Simulation summary

Calculations on RhCo2 (space group C2/m) (-3% uniaxial strain along [010], other dimensions held) with DFT (PBEsol) yield an electronic DOS in a window of about ±0.2 eV centered on the Fermi energy of 1.466 states/eV per atom, a spin polarization around the Fermi energy of -14.67 %, a maximum spin magnetic moment on a single atom of 1.660 Bohr magnetons and a longitudinal stress in uniaxial tension (+) or compression (−) of -14.94 GPa.

With r2SCAN meta-GGA, we obtain for tetragonal BaAl4 (space group I4/mmm, #139) an electronic DOS in a window of about ±0.2 eV centered on the Fermi energy of 0.245 states/eV per atom.

Calculations on GePb2C2Sn (space group Imm2) with r2SCAN meta-GGA yield an electronic DOS in a window of about ±0.2 eV centered on the Fermi energy of 0.090 states/eV per atom.

Calculations on orthorhombic Ti2V3Mo3 (space group Pmm2, #25) with DFT-LDA yield an electronic DOS in a window of about ±0.2 eV centered on the Fermi energy of 1.232 states/eV per atom.

Calculations on cubic Ga3Li (space group Pm-3m, #221) (ε_biax = -0.8% in the (111) plane) with DFT (PBE) yield an electronic DOS in a window of about ±0.2 eV centered on the Fermi energy of 0.375 states/eV per atom, a strain energy of 0.369 meV atom⁻¹ and a mean in-plane stress σ_∥ (positive = tensile) of -0.520 GPa.

Calculations on tetragonal KBiRu2O6 (space group P4/mmm, #123) with DFT (PBE) yield an electronic DOS in a window of about ±0.2 eV centered on the Fermi energy of 0.523 states/eV per atom.

With DFT (PBEsol), we obtain for monoclinic Ni3Sn4 (space group C2/m, #12) (-1.5% strain along [001], no Poisson relaxation) an electronic DOS in a window of about ±0.2 eV centered on the Fermi energy of 0.401 states/eV per atom, a strain energy of 2.550 meV atom⁻¹ and a longitudinal stress in uniaxial tension (+) or compression (−) of -3.077 GPa.

With rSCAN, we obtain for rhombohedral Sn6Ge3Si (space group R3m, #160) (ε_biax = +1.6% in the (0001) plane) an electronic DOS in a window of about ±0.2 eV centered on the Fermi energy of 0.116 states/eV per atom.

Measurements on BiFeO3 (R3c) find an ordered moment of 3.7 μB (perovskite, for Fe, neutron diffraction). Calculations on rhombohedral BiFeO3 (space group R3c, #161) with PW91 (remark: not the ground state) yield an electronic DOS in a window of about ±0.2 eV centered on the Fermi energy of 0.646 states/eV per atom, a spin polarization around the Fermi energy of -60.35 % and a maximum spin magnetic moment on a single atom of 2.583 Bohr magnetons.

Calculations on SnMoSe2Te2 (space group P-6m2) with DFT (PBEsol) yield an electronic DOS in a window of about ±0.2 eV centered on the Fermi energy of 0.326 states/eV per atom.

Calculations on cubic perovskite BaMoO3 with DFT (PBE) yield an electronic DOS in a window of about ±0.2 eV centered on the Fermi energy of 0.403 states/eV per atom.

With DFT (PBE), we obtain for CuPt-type PtAg an electronic DOS in a window of about ±0.2 eV centered on the Fermi energy of 0.414 states/eV per atom and a Fermi velocity averaged over the Fermi surface of 8.235 10⁵ m/s.

With rev-vdW-DF2, we obtain for hexagonal CdSiSe2 (space group P-6m2, #187) (-2% uniaxial strain parallel to [0001]) an electronic DOS in a window of about ±0.2 eV centered on the Fermi energy of 0.253 states/eV per atom, a strain energy of 2.151 meV atom⁻¹ and a longitudinal stress in uniaxial tension (+) or compression (−) of -1.218 GPa.

With DFT (PBEsol), we obtain for a 2D form of TaSnSe4 (strained +1% along both in-plane axes) an electronic DOS in a window of about ±0.2 eV centered on the Fermi energy of 0.454 states/eV per atom.

With WC, we obtain for tetragonal Mg6Zn2CN (space group P4/mmm, #123) an electronic DOS in a window of about ±0.2 eV centered on the Fermi energy of 0.332 states/eV per atom.

Calculations on Si-II with DFT (PBE) yield an electronic DOS in a window of about ±0.2 eV centered on the Fermi energy of 0.349 states/eV per atom and a Fermi velocity averaged over the Fermi surface of 12.80 10⁵ m/s.